O-deficient site (V_O) with added F close to the a-HfO₂/a-Al₂O₃ interface, within non-crystalline Al₂O₃, 1.9 Å from interface no. 1 by r2SCAN (remark: one site in one model; not checked against measurements) → E_bind (> 0 if bound) relative to interstitial F 5.5 Å into amorphous Al₂O₃, EF at CBM (a-HfO₂) -0.44 eV